Calculated properties

As measured, B2O3 (amorphous) has a density of 1.844 g/cm³ (298 K, glass, 18-25 C). When B<sub>2</sub>O<sub>3</sub> (boron oxide) (P2<sub>1</sub>2<sub>1</sub>2<sub>1</sub>, no. 19) is calculated with HSE06+D3, the calculated smallest direct gap is 8.11 eV, the crystallographic density D<sub>x</sub> is 1.85 g/cm³ and the formation energy with respect to competing phases is 65 meV/atom. We ran DFT-HSE06 on Zn<sub>2</sub>PtO<sub>4</sub> (zinc platinum oxide) (Imma, no. 74) and found that its calculated smallest direct gap is 2.75 eV and its calculated E<sub>g</sub>^SOC is 2.45 eV. We ran DFT-HSE06 on NaLiTlBi (P4/nmm) and found that its calculated smallest direct gap is 0.47 eV. We ran DFT-HSE06 on Sn(PO4)F (Pnma) and found that its calculated smallest direct gap is 5.07 eV.